PBEsol on HSE06 bands run on zircon-type yttrium vanadate, holes (remark: At their thermal speed the carriers would travel less than 0.5 nm between collisions, so transport in bands, which the calculation assumes, doesn't hold) finished: all-valley density-of-states mass m_DOS at 300 K = 5.8 m_e, effective density of states (300 K) = 35 ×10¹⁹ per cm³, modeled Seebeck coefficient at a carrier concentration of 1 × 10¹⁸ cm⁻³ and 300 K = 650 uV/K, PF_max (model, 300 K) = 3.4 μW/(cm K²), electronic dielectric constant = 3.80, static dielectric constant = 11.5
PBEsol on HSE06 bands run on layered hexagonal MgMoN₂, holes finished: all-valley density-of-states mass m_DOS at 300 K = 0.47 m_e, effective density of states (300 K) = 0.82 ×10¹⁹ per cm³, modeled Seebeck coefficient at a carrier concentration of 1 × 10¹⁸ cm⁻³ and 300 K = 340 uV/K, PF_max (model, 300 K) = 19 μW/(cm K²), electronic dielectric constant = 10.6, static dielectric constant = 14.7
PBEsol on HSE06 bands + spin-orbit coupling run on MgTe (magnesium telluride) (F-43m, no. 216), electrons finished: all-valley density-of-states mass m_DOS at 300 K = 0.18 m_e, effective density of states (300 K) = 0.20 ×10¹⁹ per cm³, modeled Seebeck coefficient at a carrier concentration of 1 × 10¹⁸ cm⁻³ and 300 K = -240 uV/K, PF_max (model, 300 K) = 4.4 μW/(cm K²), electronic dielectric constant = 4.90, static dielectric constant = 7.3
PBEsol on HSE06 bands + spin-orbit coupling run on Zr₃GeO₈ (I-42m, no. 121), holes (remark: The power factor isn't converged with the carriers' mesh of wavevectors) finished: all-valley density-of-states mass m_DOS at 300 K = 3.4 m_e, effective density of states (300 K) = 16 ×10¹⁹ per cm³, modeled Seebeck coefficient at a carrier concentration of 1 × 10¹⁸ cm⁻³ and 300 K = 610 uV/K, PF_max (model, 300 K) = 5.4 μW/(cm K²), electronic dielectric constant = 4.50, static dielectric constant = 23.9
PBEsol on HSE06 bands + spin-orbit coupling run on PbS (lead sulphide) (Pnma, no. 62), holes finished: all-valley density-of-states mass m_DOS at 300 K = 0.65 m_e, effective density of states (300 K) = 1.3 ×10¹⁹ per cm³, modeled Seebeck coefficient at a carrier concentration of 1 × 10¹⁸ cm⁻³ and 300 K = 410 uV/K, PF_max (model, 300 K) = 9.4 μW/(cm K²), electronic dielectric constant = 11.9, static dielectric constant = 50.5
PBEsol on HSE06 bands run on hexagonal boron nitride, holes finished: all-valley density-of-states mass m_DOS at 300 K = 7.4 m_e, effective density of states (300 K) = 51 ×10¹⁹ per cm³, modeled Seebeck coefficient at a carrier concentration of 1 × 10¹⁸ cm⁻³ and 300 K = 700 uV/K, PF_max (model, 300 K) = 160 μW/(cm K²), electronic dielectric constant = 3.70, static dielectric constant = 5.1
PBEsol on HSE06 bands run on Cd4TeSe3 (P-43m), electrons finished: all-valley density-of-states mass m_DOS at 300 K = 0.11 m_e, effective density of states (300 K) = 0.091 ×10¹⁹ per cm³, modeled Seebeck coefficient at a carrier concentration of 1 × 10¹⁸ cm⁻³ and 300 K = -200 uV/K, PF_max (model, 300 K) = 7.2 μW/(cm K²), electronic dielectric constant = 6.40, static dielectric constant = 9.8
PBEsol on HSE06 bands + spin-orbit coupling run on ordered ZnTe₀.₅Se₀.₅ (P-4m2, no. 115), holes finished: all-valley density-of-states mass m_DOS at 300 K = 0.38 m_e, effective density of states (300 K) = 0.58 ×10¹⁹ per cm³, modeled Seebeck coefficient at a carrier concentration of 1 × 10¹⁸ cm⁻³ and 300 K = 360 uV/K, PF_max (model, 300 K) = 7.6 μW/(cm K²), electronic dielectric constant = 6.90, static dielectric constant = 9.7
PBEsol on HSE06 bands + spin-orbit coupling run on InSiTe₃ (P-31m, no. 162), electrons finished: all-valley density-of-states mass m_DOS at 300 K = 1.0 m_e, effective density of states (300 K) = 2.6 ×10¹⁹ per cm³, modeled Seebeck coefficient at a carrier concentration of 1 × 10¹⁸ cm⁻³ and 300 K = -470 uV/K, PF_max (model, 300 K) = 18 μW/(cm K²), electronic dielectric constant = 11.8, static dielectric constant = 19.0
PBEsol on HSE06 bands run on ordered Ga₀.₅Al₀.₅N (Pmc2₁, no. 26), electrons finished: all-valley density-of-states mass m_DOS at 300 K = 0.26 m_e, effective density of states (300 K) = 0.34 ×10¹⁹ per cm³, modeled Seebeck coefficient at a carrier concentration of 1 × 10¹⁸ cm⁻³ and 300 K = -290 uV/K, PF_max (model, 300 K) = 16 μW/(cm K²), electronic dielectric constant = 4.60, static dielectric constant = 8.8
PBEsol on HSE06 bands run on wurtzite zinc(II) sulfide, electrons finished: all-valley density-of-states mass m_DOS at 300 K = 0.20 m_e, effective density of states (300 K) = 0.23 ×10¹⁹ per cm³, modeled Seebeck coefficient at a carrier concentration of 1 × 10¹⁸ cm⁻³ and 300 K = -240 uV/K, PF_max (model, 300 K) = 4.6 μW/(cm K²), electronic dielectric constant = 5.20, static dielectric constant = 8.3